Simulation summary

We ran r2SCAN+rVV10 on the reaction Ge-H* + SiH2(NEt2)2 → Ge-NEt2* + SiH3(NEt2) (ligand's swap with surface hydrogen) on H-terminated Ge(100)-(2×1) with one H per dimer atom (1.28 nm² supercell) and found that its interatomic distance of the newly created Ge-N bond in the reaction product is 1.83 angstrom.